Simulation summary

Calculations on a sheet of WMoSeTe3 with hybrid DFT (HSE06) (remark: doubtful) yield an ionization energy of 5.07 eV.

With DFT (PBE), we obtain for a sheet of Pb2 S1 Se1 (remark: doubtful) an ionization energy of 4.58 eV.

With PW91, we obtain for a sheet of Pt1 S2 an ionization energy of 6.37 eV.

Calculations on a sheet of As1 Cl2 P1 Sn2 with HSE06@PBE (remark: doubtful) yield an ionization energy of 6.20 eV.

Calculations on a sheet of S1 Se1 Sn1 with r2SCAN+rVV10 (remark: doubtful) yield an ionization energy of 6.59 eV.

Calculations on a sheet of BiInBr6 (+2.4% biaxial strain in its plane) with DFT (PBEsol) yield an ionization energy of 7.17 eV.

Calculations on a sheet of S1 Se1 W1 with TPSS (remark: doubtful) yield an ionization energy of 5.11 eV.

With hybrid DFT (HSE06), we obtain for a sheet of Cr1 Ge1 Te3 (+2.4% biaxial strain in its plane) an ionization energy of 5.63 eV.

With DFT (PBEsol), we obtain for a sheet of Hf4 S5 Se3 (+1.2% biaxial strain in its plane) an ionization energy of 5.95 eV.

With DFT (PBE), we obtain for a sheet of Bi1 Sb1 Se1 Te2 (remark: doubtful) an ionization energy of 5.20 eV.

Calculations on a sheet of Hf3 Se8 Zr1 (+1.5% uniaxial strain along a shortest lattice vector) with HSE03 yield an ionization energy of 6.02 eV.

Calculations on a sheet of S2 W1 with DFT (PBEsol) yield an ionization energy of 5.70 eV.

With HSE06@PBE, we obtain for a sheet of MgCl2 an ionization energy of 9.20 eV.

With PBE+D3(BJ), we obtain for a sheet of Bi3SbTe6 (-1.5% biaxial strain in its plane) (remark: doubtful) an ionization energy of 4.27 eV.

With revPBE, we obtain for a sheet of Ge2 S1 Se1 (+1.2% biaxial strain in its plane) (remark: doubtful: it relaxed to a cell whose proportions differ from the given one's by over 8%) an ionization energy of 5.08 eV.

Calculations on a sheet of Bi1 Sb1 Te3 with HSE06@PBE yield an ionization energy of 5.41 eV.

Calculations on a sheet of MgBi2Se4 with DFT (r2SCAN) yield an ionization energy of 5.29 eV.

With DFT (PBEsol), we obtain for a sheet of Se1 Sn1 (on the lattice of GeSe) an ionization energy of 4.12 eV.

Calculations on a sheet of Ge1 Sb2 Se4 (-1.6% biaxial strain in its plane) with rev-vdW-DF2 (remark: doubtful) yield an ionization energy of 4.95 eV.

With DFT-LDA, we obtain for a sheet of Bi1 Cl4 Na1 (+1% biaxial strain in its plane) an ionization energy of 7.71 eV.

Calculations on a sheet of Bi1 Cl6 Sb1 with hybrid DFT (HSE06) yield an ionization energy of 7.74 eV.

Calculations on a sheet of Ge1 S1 with DFT (PBE) (remark: doubtful: it relaxed to a cell whose proportions differ from the given one's by over 8%) yield an ionization energy of 5.08 eV.

Calculations on a sheet of Se3 Te1 V2 with hybrid DFT (HSE06) (remark: doubtful) yield an ionization energy of 5.40 eV.

Calculations on a sheet of Mo1 Se4 W1 with DFT (PBE) yield an ionization energy of 5.06 eV.